compound & space group & theory & net magnetization [Bohr magnetons per atom] \\
\hline
vanadium platinum sulfide (VPtS$_{4}$) & C2/m & optB88-vdW & 0.18 \\